Calculated properties

Task: estimate the r²SCAN result for Fe3PdNi4 [Pmma].
Answer: a-axis length 8.275 Å, lattice parameter b 5.122 Å and c 4.393 Å

Q: What does mBEEF give for the (001) facet of ZrPdSb [Pnma, #62] (11.9-Å-thick slab)?
A: The average DOS within approximately ±0.2 eV of the Fermi level is 0.604 states/eV per atom.

Q: What does r²SCAN give for the (010) facet of Pt7Cu5 [C2/m, #12] (12.1-Å-thick slab)?
A: The mean nearest-neighbor separation is 2.608 Å, the film thickness t from the outermost nuclear positions is 10.68 Å and the shortest interatomic contact is 2.508 Å.

Task: estimate the r²SCAN result for neutral In on the Mn site (next to 4 Co and 4 Mn) in Mn2CoIn [F-43m, #216] (32-atom cell, μi = μi(pure element)) (remark: doubtful: the run may have ended in a false, metastable or unconverged electronic or spin state).
Answer: energy of formation 3.7 eV

Task: estimate the GGA-PBEsol result for the (0001) facet of hexagonal CrSi2 (8.4-Å-thick slab).
Answer: surface energy 2.2 J m⁻²

Q: What does PBEsol+DMFT give for a neutral Cl vacancy (1-fold site) in MnCl4 [P2/c, #13] (supercell size: 30 atoms)?
A: The largest lasting magnetic moment of any d shell in the paramagnetic regime is 4.042 Bohr magnetons and the maximum equal-time d-shell moment is 4.138 Bohr magnetons.

Task: estimate the r²SCAN result for the (100) facet of Nb5In2 [C2/m, #12] (14.9-Å-thick slab).
Answer: average DOS within approximately ±0.2 eV of the Fermi level 0.765 states/eV per atom

Task: estimate the r2SCAN+rVV10 result for Mg4In2N [I41/amd, #141].
Answer: E_f -0.4 eV atom⁻¹

Task: estimate the HISS result for substitutional Be on the Al site in Ta2AlC MAX phase [P63/mmc, #194] (25% Be doping).
Answer: average DOS within approximately ±0.4 eV of the Fermi level 0.297 states/eV per atom

Task: estimate the HSE result for substitutional As on the Se site (site 3 of 3) in MgCd3Se3Te [P3m1, #156] (1 out of 12) (remark: doubtful: it includes the strain energy of another functional's geometry).
Answer: energy of substitution 2.4 eV

Q: What does GGA-PBEsol give for the (11-20) facet of InAl3N2As2 [P3m1, #156] (9.1-Å-thick slab)?
A: The mean nearest-neighbor separation is 2.099 Å, the film thickness t from the outermost nuclear positions is 8.605 Å and the shortest interatomic contact is 1.801 Å.

Q: What does BEEF-vdW give for substitutional Fe on the Cu site (14-fold site) in WRuCu2Al6 [C2, #5] (1 out of 6) (remark: doubtful: it includes the strain energy of another functional's geometry)?
A: The energy of substitution is -0.2 eV.

Q: What does OFR2 give for a neutral Co-on-Ni antisite (site 2 of 3) in CoPdNi6 [Cmmm] (32-atom cell)?
A: The average DOS within approximately ±0.4 eV of the Fermi level is 1.241 states/eV per atom, the spin polarization near EF is -69.88 %, the net spin magnetic moment per cell is 25.45 Bohr magnetons and the largest local magnetic moment (spin contribution) is 1.833 Bohr magnetons.

Q: What does GGA-PBEsol give for HfAuCuIn [F-43m]?
A: The bulk elastic modulus is 143 GPa.

Q: What does HISS give for the (10-10) facet of PdNiCu2 [R-3m, #166] (4.5-Å-thick slab)?
A: The net magnetic moment μ is 0.3 μB/atom.

Task: estimate the HSE06+D3(BJ) result for substitutional I on the Te site (site 2 of 4) in HfTiSe2Te2 [P3m1, #156] (1 out of 12) (remark: doubtful: it includes the strain energy of another functional's geometry).
Answer: energy of substitution -0.3 eV